Computed values

B3LYP-D4/C-PCM with 12 explicit outer waters gives the monoanion [Mo(OH)5(H2O)]⁻ in water solution (octahedral, S = 1) a mean Mo–O(hydroxido) bond length of 2.020 Å, an average Mo–Ow bond distance of 2.242 Å, an average number of hydrogen bonds donated to outer-sphere water molecules of 5.5 and an average number of solute–outer water hydrogen bonds with the solute as acceptor of 7.
B3LYP-D4/C-PCM with 12 explicit outer waters gives aqueous [Mo(OH)4(H2O)2] (octahedral, triplet) a mean Mo–O(hydroxido) bond length of 1.981 Å, an average Mo–Ow bond distance of 2.243 Å, an average number of hydrogen bonds donated to outer-sphere water molecules of 7 and an average number of solute–outer water hydrogen bonds with the solute as acceptor of 6.5.